DFT results

Crystal; Case; Method; Remark; Isotropic ¹³C hyperfine coupling a [MHz]; Axial ¹³C hyperfine coupling b (A∥ = a + 2b) [MHz]; Net spin on the atom (in its Voronoi cell) [electrons]
4H-silicon carbide; Zn-on-Si substitution, 4H polytype, charge -1, spin 1/2, on the hexagonal site of Si, about Cs symmetry, nucleus: C with 4 Si at 1.89 to 1.90 Å, 2.93 Å from the atom with the most spin, mean of 2 alike; PBEsol on HSE06 geometries; a mean over unlike nuclei or directions; 7.85; 5.93; 0.054